Calculated properties

4H-carborundum, N–vacancy defect pair (N_C–V_Si), 4H, q = -2, point group C1 (approximately Cs); PBEsol at r²SCAN's lattice; ⟨d(N–Si)⟩ over 3 Si neighbors of the defect N: 1.769 angstrom
diamond cubic elemental silicon, Ge–N defect pair (Ge_Si–N_Si), charge state 0, C_3v symmetry; HSE06 at r²SCAN's lattice; average N–Si bond length (3 bonds of the defect N, 64-site supercell, single k-point): 1.850 angstrom